Task: estimate the r²SCAN+rVV10 result for 2H-MoS2:F (P63/mmc, 6.25% S-site substitution, [F] = 2.3×10²¹ cm⁻³) (bulk layered crystal, periodic array of neutral dopants, at the undoped r2SCAN+rVV10 lattice, site symmetry m) (remark: not checked against measurements; another form is close in energy, and other methods may prefer it).
Answer: average bond length around F 2.314 angstrom, smallest first-neighbour distance around fluorine 2.156 angstrom, d_max(F–NN) 2.629 angstrom, distance of F from the ideal lattice position 0.34 angstrom, supercell magnetic moment per dopant atom 1 Bohr magnetons and ⟨d_NN⟩ of the replaced atom in the pure host 2.405 angstrom

Q: What does harmonic transition-state theory on r²SCAN+rVV10//rev-vdW-DF2 give for SiH2I2(ads) → SiH2I(ads) + I(ads) on NbSi2(10-12) (Si termination, Si precoverage 13.7 nm⁻²) (supercell area of 1.53 nm²) (remark: the same calculation in rev-vdW-DF2 missed its lab check on clean surfaces' barriers; the surface itself rearranges; the layer has a lower arrangement that the search missed)?
A: The log10 of the site-normalized backward rate constant in s⁻¹ at unit coverages, 300 °C is -1.2.